monoclinic Cu₁₃Ga₂ in C2/m
functional: r2SCAN
ratio of the DOS at E_F to the average DOS on the emptier side: 1.105
average density of states on the emptier side: 0.25 per eV per atom

tetragonal Zr₉Ni₁₁ in I4/m
functional: r2SCAN
ratio of the DOS at E_F to the average DOS on the emptier side: 0.667
average density of states on the emptier side: 0.87 per eV per atom

orthorhombic LiAu₂Bi in Cmcm
functional: r2SCAN+rVV10
ratio of the DOS at E_F to the average DOS on the emptier side: 1.04
average density of states on the emptier side: 0.32 per eV per atom